Calculated properties

r2SCAN+rVV10 run on orthorhombic C5H9DyN2O8 [C222_1] finished: mean Bader charge (N) = -1.34 e, mean Bader charge (H) = 0.28 e, mean Bader charge (Dy) = 2.34 e, mean Bader charge (C) = 1.64 e, mean Bader charge (O) = -1.29 e